Computed values

According to TASK, W substituting for In near the a-HfO2/a-In3GaZn2O8 interface (d = 0.7 Å from interface 2 into a-In3GaZn2O8, local coordination 6 × O) (remark: one site in one model; shallow levels aren't counted; includes a wider rearrangement of the stack) has an equilibrium charge state over the entire bandgap of amorphous In3GaZn2O8 of 3 e.

According to HISS, In on Al's site near the interface of amorphous Al2O3 on amorphous In3GaZn2O8 (5.3 Å into the amorphous Al2O3 from interface 1, at a site bonded to 5 O) (remark: one site in one model; shallow levels aren't counted) has an equilibrium charge state over the entire bandgap of amorphous In3GaZn2O8 of 0.00 e.